Computed values

RPBE//rev-vdW-DF2 gives CHC on Al/Rh-terminated RhAl(110) (remark: the same calculation in rev-vdW-DF2 missed its lab check) a formation energy relative to CH4(g) and H2(g) of 3.76 eV.
r2SCAN predicts that H_i near the a-Al2O3/a-InGa3Zn2O8 interface (1.9 Å into the amorphous Al2O3 from interface 1, bonded to 1 O at charge +1, bonded to 1 Ga at charge -1, Fermi level at the VBM of amorphous InGa3Zn2O8, against H2 molecules) (remark: one site in one model; not checked against measurements) has a defect formation energy E_f for q = +1 of -2.00 eV.
rev-vdW-DF2 predicts that Ti(HN(CH3)2)(NH2)Cp adsorbed on N/Ti-terminated TiN(100) (remark: this method missed its lab check) has a formation energy relative to Ti(s), CH4(g), NH3(g) and H2(g) of 4.45 eV.
r²SCAN+rVV10//rev-vdW-DF2 predicts that CH2CH2OH adsorbed on Ir(111) with an F precoverage of 11.6 nm⁻² (1.03 nm² cell) (remark: the same calculation in rev-vdW-DF2 missed its lab check on clean surfaces) has an E_form (ref. CH4(g), H2O(g), H2(g)) of -0.33 eV and a change in adsorption energy relative to the clean surface (positive = weaker binding) of -1.43 eV.